Calculated properties

[LAK] CRu3Zr (Pm-3m): ΔEf = -0.40 eV/atom
[optPBE-vdW] AgSScSe (Cm): ΔEf = -1.24 eV/atom
[r2SCAN+rVV10] GeS3Se7Zr4 (P3m1): ΔEf = -1.38 eV/atom
[LDA] Zr2VW (R-3m) (remark: doubtful: it includes the strain energy of another functional's geometry): ΔEf = 0.20 eV/atom
[r²SCAN] In2NSb (R3m): ΔEf = 0.13 eV/atom
[PBEsol] Ga4BSb5 (Imm2): ΔEf = 0.04 eV/atom
[MS-PBEl] In4N2PAs (R3m) (remark: doubtful: it includes the strain energy of another functional's geometry): ΔEf = 0.19 eV/atom
[r²SCAN] germanium ditelluride (GeTe2) (Pbcn): ΔEf = 0.10 eV/atom
[WC] CoPt (Pmma) (remark: not the ground state; doubtful: it includes the strain energy of another functional's geometry): ΔEf = -0.02 eV/atom [lab value: CoPt (P4/mmm): formation enthalpy = -26.8 kJ/mol (ordered)]
[PBEsol] CN4Ta2Ti3 (P-6m2): ΔEf = -1.26 eV/atom
[SOGGA] Hg2Pb4Se3Te3 (Cm): ΔEf = -0.26 eV/atom
[HSE06] AsIn5Sb4 (Cm): ΔEf = -0.25 eV/atom
[HSE06] MoIrZn (P4mm): ΔEf = -0.23 eV/atom
[r2SCAN+rVV10] barium metaplumbate (BaPbO3) (R-3): ΔEf = -1.91 eV/atom
[LDA] Cs2I4Pb (C2/m) (remark: doubtful: it includes the strain energy of another functional's geometry): ΔEf = -1.45 eV/atom
[AM05] LaPd (Cmcm): ΔEf = -0.75 eV/atom [lab value: formation enthalpy = -150 kJ/mol (298 K, high temperature calorimetry)]
[MACE-MPA-0 (machine-learned potential)] AgIn (P63/mmc): ΔEf = 0.01 eV/atom
[HSE06] AcCuO6S (P312): ΔEf = -1.53 eV/atom
[LDA] Cu2Si (Immm): ΔEf = -0.04 eV/atom
[BEEF-vdW] NbNiTe (P3m1): ΔEf = 0.11 eV/atom
[LDA] Se6SnTi2 (C2/m) (remark: doubtful: it includes the strain energy of another functional's geometry): ΔEf = -0.80 eV/atom
[LDA] Ba2OSnSr (P4/mmm): ΔEf = -1.75 eV/atom
[r²SCAN] O5VW (Amm2): ΔEf = -2.34 eV/atom
[WC] AlLaO8Ta2 (Cmmm): ΔEf = -3.12 eV/atom
[HSE06] WNb2Mo3 (P4/mmm) (remark: doubtful: it includes the strain energy of another functional's geometry): ΔEf = -0.12 eV/atom
[TM] Cu5Ir (R32) (remark: doubtful: it includes the strain energy of another functional's geometry): ΔEf = 0.09 eV/atom
[PET-OMAD-S (machine-learned potential)] AlCaZn (Imma): ΔEf = -0.31 eV/atom
[LDA] CdF6Tl (R-3) (remark: doubtful: it includes the strain energy of another functional's geometry): ΔEf = -1.78 eV/atom
[r²SCAN] Zn2GeSeS3 (Cm): ΔEf = -0.71 eV/atom
[TM] AgBSe2 (C2/m) (remark: doubtful: it includes the strain energy of another functional's geometry): ΔEf = -0.04 eV/atom
[r2SCAN+SOC] Hg4SSeTe2 (R3m) (remark: doubtful: it includes the strain energy of another functional's geometry): ΔEf = -0.22 eV/atom
[HSE06+D3(BJ)] Ti4Ta4Se3S (I4mm): ΔEf = -0.96 eV/atom